First-principles data

H diffusion along the bcc-Mo Σ13 (510)[001] symmetrical tilt grain boundary | PBEsol (remark: the same calculation in r2SCAN missed its lab check) | segregation energy, E<sub>seg</sub>, with respect to the most stable bulk site in Mo (negative for attraction): -1.05 eV